Simulation summary

Q: What does r²SCAN+rVV10 give for H₂S on Si(100)-(2×1) with each dimer atom capped by a single F (intact molecule, surface coverage 0.85 nm^-2)?
A: The shortest nonbonded distance from adsorbate S to surface F is 2.99 Å and the largest change in S-H bond length on adsorption is 0.001 Å.